Within DFT (PBEsol), Ta at the Ge position in monoclinic Ge2N2O (Cm) (1 in 12) (remark: doubtful: it relaxed to a cell whose proportions differ from the given one's by over 8%) is found to have a calculated largest eigenvalue gap in the neighborhood of the Fermi level of 2.685 eV and a calculated E_gap (HOMO-LUMO) of 0.000 eV.
PdPtCu2 (P4/mmm) was studied in DFT-LDA (remark: doubtful: it includes the strain energy of another functional's geometry), where its mixing energy relative to PdCu and PtCu in the Pm-3m structure equals -11.57 meV/atom.